DFT results

| compound | space group | experiment | functional | enthalpy of formation [eV atom⁻¹] |
|---|---|---|---|---|
| monoclinic Mn4FeGa intermetallic | C2/m | - | r2SCAN | -0.11 |
| cubic Ca9Sn7Se16 (calcium tin selenide) | Pm-3n | - | r2SCAN+rVV10 | -1.49 |
| Ag24(NO4)(AsO4)7 | I23 | - | HSE06 | -0.58 |
| AgCd2GaS4 | Pmn21 | - | r2SCAN | -0.72 |
| full-Heusler Fe2TaAl | Fm-3m | - | r2SCAN | -0.29 |
| cubic SrCN2 | Pa-3 | SrCN2 (phase not stated): formation enthalpy -72.5 kcal/mol (298 K) | r2SCAN+rVV10 | -1.00 |
| Cs2K7Sb3 | P-3m1 | - | optB86b-vdW | -0.49 |
| tetragonal W2NiRu intermetallic | I4/mmm | - | r2SCAN | 0.04 |
| orthorhombic Ca8Sb2Te5 | Cmcm | - | r2SCAN+rVV10 | -1.63 |
| In2GaAlAs4 | R3m | - | r2SCAN+rVV10 | -0.41 |
| tetragonal SrZr2NbTe2 (strontium zirconium niobium telluride) | P4/mmm | - | r2SCAN+rVV10 | -0.81 |
| rhombohedral Ca6Mg21Si2 (calcium magnesium silicide) | R3m | - | r2SCAN | -0.08 |